We ran PBEsol+SOC on L21 MnFe2Si (-1.6% isotropic strain within the (110) plane) and found that its N(E) within ~0.2 eV of EF is 0.974 states/eV per atom, its maximum site-projected spin moment is 2.376 μ_B and its maximum absolute local orbital moment is 0.014 μ_B.

When tetragonal MoB (+0.8% isotropic strain within the (100) plane) is calculated with r2SCAN, the c lattice constant is 17.10 Å, the density ρ is 8.521 g/cc, the average nearest-neighbor distance is 2.095 Å, the shortest Mo–neighbor distance in the first coordination shell is 2.317 Å, the longest Mo–neighbour distance in the first coordination sphere is 2.532 Å and the strain along the (100) plane normal is -0.513 %. In the lab, unstrained MoB (tetragonal, I41/amd) shows a density of 8.77 g/cm³ (X-ray density). In the lab, unstrained MoB (α, MoB type, I41/amd) shows a = 3.11, c = 16.97 Å.

When YHSSe (P2_1/m) is calculated with r2SCAN, the average ε∞ is 5.702 and the long-wavelength refractive index n∞ averaged over polarisation directions is 2.388.

When Cs4AuHCl2 (P2/m) is calculated with r2SCAN, the CBM effective mass is 0.53 m_0.

When Li2ZnSnSTe3 (Cm) is calculated with r²SCAN+SOC (remark: doubtful: it includes the strain energy of another functional's geometry), the enthalpy of formation is -0.74 eV/atom.

We ran PBEsol on ordered ZnSn0.5Si0.5As2 (I-42m) (under 1.5 GPa pressure) and found that its average volume per atom is 22.5 Å³ per atom.

When HOF (P2_12_12_1) (under 3 GPa pressure) is calculated with rVV10 (remark: without LO-TO splitting), the highest phonon wavenumber at q = 0 (without LO–TO splitting) is 3224 1/cm.

When Y3Zn2Ga (C2/m) is calculated with r²SCAN+SOC, the N(E) within ~0.4 eV of EF is 0.668 states/eV per atom.